## amorphous gallium-zinc oxide (5:1 Ga:Zn), O atom (bonded to 3 Ga at 1.84 to 1.92 Å), pristine structure from quench run 8
HSE06 on r2SCAN geometries results
remark: such values missed their lab check; a learned potential made the glass
oxygen-17 quadrupolar coupling C_Q: 5.36 MHz

## OH adsorbed on GaN(10-10), with one NH2 on each top Ga and one H on each top N, coverage 1.01 per nm², intact
r2SCAN+rVV10 results
remark: at best metastable, as a reacted form is lower in r2SCAN+rVV10
shortest donor-H-to-acceptor distance in N-H···O hydrogen bonds from the surface: 1.68 Å
largest adsorption-induced change in O-H bond length: -0.012 Å

## amorphous oxide with a metal composition of In:Ga:Zn = 3:1:1, O atom (bonded to 1 In and 2 Ga; 2.55 Å from the defect) at interstitial H (charge -1; as H on metal; nearest metals In at 1.9 Å, In at 1.9 Å, Ga at 3.2 Å, Ga at 3.3 Å and Ga at 3.3 Å)
LAK on r2SCAN geometries results
remark: such values missed their lab check; a learned potential made the glass; usually not the lowest form at this charge
oxygen-17 quadrupolar coupling C_Q: 3.56 MHz

## Al substituting for Si at the coincidence interface of Pnma NiSi(010) with two sheets of graphene, one solute atom per 1.13 nm², matched at 4:21 surface cells, rotated by 12.6°, graphene strained by 2.4% and 1%
rev-vdW-DF2 results
remark: the same calculation in r2SCAN missed its lab check; an idealized interface, with no sites tried inside the graphene
Rice-Wang change in work of separation per solute atom, solute on the NiSi fracture surface (negative if embrittling): -0.01 eV

## HfZrO4 (Pc), W on Hf's site next to Y on Hf's site, polar orthorhombic phase, Hf and Zr in alternate (001) planes, charge -1, spin 1, about C1 symmetry, nucleus: O with 1 W at 2.04 Å, 1 Hf at 2.13 Å and 1 Zr at 2.15 Å, 2.04 Å from the atom with the most spin
DD-PBE0 on HSE06 geometries results
¹⁷O Fermi contact term: 2.00 MHz
electron–nuclear dipolar coupling constant T for ¹⁷O (A∥ = A_iso + 2T): 2.37 MHz
quadrupolar coupling constant χ of oxygen-17: 2.73 MHz
Voronoi spin population of the atom: 0.080 electrons

## P-4m2 InAlP2 with 6.8×10²⁰ Mg atoms/cm³ occupying 6.25% of the Al positions, ordered-alloy model without spin-orbit coupling, periodic arrangement of neutral dopant atoms, undoped bulk r2SCAN cell dimensions
DFT-r2SCAN results
remark: not checked against measurements
distance of E_F below the VB edge: 0.197 eV
conduction band minimum relative to the Fermi level: 2.123 eV

## hexagonal La2O3 (P-3m1), Mn on La's site, charge +1, spin 3/2, about Cs symmetry, nucleus: La with 7 O at 2.32 to 2.71 Å, 3.36 Å from the atom with the most spin, mean of 3 alike
PBEsol on HSE06 geometries results
remark: this charge is never the stable one
Voronoi spin population of the atom: 0.008 electrons

## I-doped InGaZnO4 (R3m, 1.56% of O sites, 7.7×10²⁰ cm⁻³), crystal with Ga and Zn in separate layers, periodic array of neutral dopants, site beside 1 Ga and 3 Zn, at the undoped r2SCAN lattice
DFT-r2SCAN results
remark: not checked against measurements
mean lattice strain Δa/a on cell relaxation: 0.625 %
eigenstrain along the c axis: 1.218 %
basal-plane strain upon cell relaxation: 0.328 %
relative change in lattice parameter per unit dopant concentration: 8.15 Å3
calculated lattice-strain contribution to the doping-induced band gap change: -0.087 eV

## Mo(110) slab with a p(2×1) array of O adatoms in threefold-coordinated hollows (½ monolayer), C atom (in C12H30HfN3; bonded to 2 H, N and C; one of 6 alike) of reacted Hf(NEt2)4 (split into C12H30HfN3 (on O) and C4H10N (on Mo)), surface coverage 0.55 nm⁻²
RPBE ΔSCF on r2SCAN+rVV10 geometries results
remark: not checked against measurements; other products may be lower
core-level C 1s binding-energy shift (relative to C bonded to 2 H, N and C in gaseous Hf(NEt2)4, a mean over 8 such atoms, after adding the adsorbate-free surface's work function): -0.17 eV

## amorphous oxide with a metal composition of In:Ga:Zn = 5:1:3, In atom (bonded to 5 O at 2.11 to 2.23 Å), pristine structure from quench run 6
DFT-r2SCAN results
remark: such values missed their lab check, which had only other elements; a learned potential made the glass; the sign means little, as η is near 1
quadrupole coupling constant C_Q of ¹¹⁵In: 169 MHz
quadrupole asymmetry parameter η: 0.96

## C-type dysprosium oxide, Ag in an interstitial position (Ag_i)
DD-RSH-CAM results
remark: a lower state may be missing; the carriers may be the host's own; a charge may not be stable; a further charge may be stable; this method missed its lab check
q_max (stable charge states): 3 e

## reaction Ru(CH2CHCHCH2)(PhEt)* → Ru(cyclo[C(CHCH3)CHCHCHCHCH])(CH2CHCHCH2)* + H* on Ru(0001) precovered with 5.0 O per nm², 1.59 nm² cell, PhEt: ethylbenzene
harmonic transition-state theory on r2SCAN+rVV10//rev-vdW-DF2 results
remark: the same calculation in rev-vdW-DF2 missed its lab check on clean surfaces' barriers; may be too fast, as any rise to the separated fragments isn't counted
log10(reaction probability per collision from the gas) at 300 °C, site blocking by the layer ignored: 0.0

## HfO2 (Pca21), Ti on Hf's site next to a vacancy of O, charge -1, spin 1/2, on the O site with 4 Hf at a mean 2.18 Å, about C1 symmetry, nucleus: O with 1 Ti at 2.09 Å and 3 Hf at 2.15 to 2.27 Å, 2.09 Å from the atom with the most spin
DFT-HSE06 results
remark: the electron may be partly the host's own; the sign means little, as η is near 1
quadrupolar coupling constant χ of oxygen-17: 0.92 MHz
η: 0.93

## Si DB backed by three Si atoms near the Si(001)/HfO2 interface, 0.6 Å into the Si from interface 1, the upper (001) face of Si against HfO2, total charge -1, reaction: Si-H + H in a bond of the channel → bare Si + H2
r2SCAN + harmonic transition-state theory results
remark: one path at one site in one model; the products have a lower arrangement; only H's modes are counted; no tunnelling; the same calculation in HSE06 missed its lab check
H/D KIE for the reverse step at 125 °C: 3.6
H/D KIE for the reverse step at 400 °C: 2.6

## reaction Ir(EtCp)(chd)* → Ir(EtCp)* + chd* on Ir(211) precovered with 7.7 CO per nm², 1.82 nm² cell, chd: 1,3-cyclohexadiene
optB88-vdW//rev-vdW-DF2 results
remark: the same calculation in rev-vdW-DF2 missed its lab check on clean surfaces' barriers; the barrier may be far too high, as the path may not begin at the reactant's lowest pose; the saddle has no imaginary mode on a rigid slab
apparent activation barrier, referenced to the gas-phase reactant: -0.79 eV

## Pca2₁ Hf0.5Zr0.5O2 with 6.25% Y on cation sites and 3.12% H on anion sites, zero stress, single Hf15Zr15Y2O62H2 SQS cell, homogeneous polarization switching with polar and spacer layers interchanged
DFT-r2SCAN results
remark: the same calculation in r2SCAN+rVV10 missed its lab check; another path to the same state is lower; real films switch at far lower fields
homogeneous-switching coercive field from the path's steepest slope, forward: 14.3 MV/cm
E_c (intrinsic, max. path slope, backward): 10.4 MV/cm

## trigonal diniobium nitride (Nb2N) (No. 162), Ir in an interstitial position (Ir_i)
DFT-r2SCAN results
q_Bader(Ir): -1.44 e
local magnetic moment on Ir: 0 Bohr magnetons
relaxation volume ΔV_rel: 19.4 Å3
d_min(Ir-Nb): 2.30 Å
d_min(Ir-N): 2.38 Å

## rutile TiO2 (P42/mnm), Co on Ti's site, charge +1, spin 1, about C1 symmetry, nucleus: O with 1 Co at 1.81 Å and 2 Ti at 2.21 to 2.23 Å, with the most spin, mean of 2 alike
DFT-HSE06 results
remark: this charge is never the stable one
local p-channel spin population (PAW-sphere projection): 0.652 electrons

## trigonal ditungsten carbide (W2C) (No. 162), N in an interstitial position (N_i), other low-energy N position, neighbour shell 6 W/1 C, with host C displaced from ideal sites, 2.02 Å from the nearest ideal W site
DFT-r2SCAN results
ħω_min of the three N normal modes (frozen host): 62 meV
intermediate ħω of the three localized N modes in a rigid host lattice: 65 meV
highest vibrational mode energy ħω of N (host atoms fixed): 65 meV

## amorphous In-Ga-Zn oxide (In:Ga:Zn = 10:1:1), In atom (bonded to 6 O; 2.70 Å from the defect) at an O vacancy holding two H (charge +2; as one H on metal and a hydroxyl; the missing O was bonded to 2 Ga and 1 Zn; nearest metals Ga at 1.8 Å, Zn at 1.9 Å, Ga at 2.8 Å, Ga at 3.2 Å and In at 3.5 Å)
LAK on r2SCAN geometries results
remark: such values missed their lab check, which had only other elements; a learned potential made the glass
quadrupole coupling constant C_Q of ¹¹⁵In: -376 MHz

## Si–C bond cleavage in the SiC or SiCO cluster model Si(OH)F2-CH2SiH3 by H3PO4 in aqueous solution, 3 added explicit waters, c(etchant) = 1 mol/L, along the associative path
ωB97M-V/C-PCM//B3LYP-D4 results
remark: this method missed its lab check
maximum Gibbs energy rise from the reactants or any minimum to a later transition state at 25 °C: 163.7 kJ mol⁻¹
decadic logarithm of the Eyring–Polanyi rate per bond in s⁻¹ at 25 °C with etchant at 1 mol dm⁻³: -15.9

## monoclinic zirconia (No. 14), Ir at the Zr position (Ir_Zr), N↑ − N↓ equivalent to 2 μB at q = +1 and 1 μB at q = 0
DFT-HSE06 results
remark: the spin is unsure; such values missed their lab check
FWHM at 0 K of the luminescence from electron capture by a centre of charge +1: 0.52 eV

## α-cristobalite SiO2(101) surface with 4.9 single silanol groups per nm², band of the O-H stretch of hydrogen-bonded OH bonded to Hf and Si (one mode per cell) at the reacting site before the step O-HfI3* + NH3 → O-HfI2(NH2)* + HI (earlier: HfI4 binds at O-H and loses I as HI), cell area 1.6 nm²
rev-vdW-DF2 results
mean internuclear distance r of the bonds taking part in the stretch: 0.992 Å

## rhombohedral perovskite lanthanum aluminate, Hf-H pair (Hf_Al–H_i), charge 0, atom: Hf with 1 H at 1.88 Å and 6 O at 2.02 to 2.10 Å, part of the defect
DFT-r2SCAN results
ground-state partial charge on hafnium from Bader analysis: 2.48 e

## hydroxylated α-Al2O3(0001), with 15.3 bridging OH per nm², band of the torsion of CH3 bonded to Si (mixed with the skeletal bend at OH bonded to two Al; skeletal bend at Al bonded to six O; 4 modes per cell) at the reacting site before the step O-SiMe3* + AlMe3 → O-AlMe2* + SiMe4 (earlier: SiMe3(NMe2) binds at O-H and loses NMe2 as HNMe2), 1.4 nm² cell
r2SCAN+rVV10 results
remark: less sure, as it couples to atoms that were held
assigned motion's contribution to the vibrational band: 47 %

## OH-terminated amorphous Ta2O5 (4.7 OH nm⁻²), Al atom (in AlCl2; bonded to 2 Cl, and to 3 O of the surface) of the adsorbed product of the step O-H* + AlCl3 → O-AlCl2* + HCl, surface coverage 0.79 nm⁻²
PBEsol ΔSCF on r2SCAN+rVV10 geometries results
remark: not checked against measurements; one small patch, and a learned potential made the glass; the surface is metastable, as it has a lower form; the product may have lower forms
Al 2p3/2 core-level shift with respect to Al bound to 3 Cl atoms in gaseous AlCl3: -3.48 eV

## the transition state of the gas-phase protolysis TiCpCl2F + HF → TiCpClF2 + HCl, singlet path
ωB97X-D3(BJ) results
r_Ti–Cl (breaking bond): 2.68 Å
breaking-bond Ti-Cl MBO: 0.52
r_H–F (breaking bond): 1.22 Å
breaking-bond H-F MBO: 0.35
r(Ti–F) for the bond being formed: 2.00 Å
Mayer bond order of the forming Ti-F bond: 0.55

## SiH3CH3* → CH3* + SiH3* on Cl-precovered, Si-terminated NbSi2(10-12) (9.1 Cl/nm²), surface cell area 1.53 nm²
RPBE//rev-vdW-DF2 results
remark: the layer has a lower arrangement that the search missed; the surface itself rearranges; the layer rearranges into a lower form than its reference; the search may have missed a lower arrangement of the layer; may include a further rebuilding of the surface; only an estimate, as no saddle converged
apparent activation barrier, referenced to the gas-phase reactant: 2.27 eV

## 4H-SiC substrate with its polar faces covered by nitrided SiO2, O atom (bonded to 1 C at 1.43 Å and 1 Si at 1.62 Å with an angle of 135°; 2.6 Å from the defect's centre; 0.6 Å into the amorphous SiO2 from the interface at the C face (000-1) of 4H-SiC) at interstitial H (charge +1; at the interface at the C face (000-1) of 4H-SiC) in a stack
HSE06 ΔSCF results
remark: atoms' shifts narrowly missed their lab check; one small model of the interface
O 1s chemical shift from the average binding energy in the bulk-like region of the amorphous SiO2 in the absence of the defect: 0.25 eV

## rutile tin dioxide (No. 136), Be in an interstitial position (Be_i), in the lowest-energy configuration along its migration path
DFT-r2SCAN results
remark: not checked against measurements
diagonal component of the isotropic elastic dipole tensor, P_11 = P_22 = P_33 (charge state +2, E_F at VBM, positive for lattice expansion): 4.3 eV

## 4-monolayer WSe2 film stacked AbA, CaC, BcB, CbC from bottom to top, stacking listed bottom to top, anions in uppercase
optB86b-vdW results
remark: not checked against measurements; sensitive to the choice of valence shells
interlayer binding energy per unit area per interface: 25.00 meV/Å^2

## amorphous Si3N4 surface with 4.3 F/nm² and 4.3 NH/nm², etch step (*N)2(*NH)SiF + H2O(g) → (*N)2SiF(OH)···*NH2 (H2O adding across the Si-N back bond (to *NH)), at the Si initially bonded to F (1.59 Å) and three N (1.69, 1.80 and 1.84 Å), 1.16 nm² cell
RPBE//r2SCAN+rVV10 results
remark: r2SCAN+rVV10 missed its lab check on barriers; its edge-sharing tetrahedra may be unusually reactive; one patch of a glass that a learned potential made; one site of one small amorphous model; the surface is metastable, as it has a lower form
activation energy from the adsorbed state: 2.02 eV
energy of the transition state with respect to the infinitely separated reactants: 1.83 eV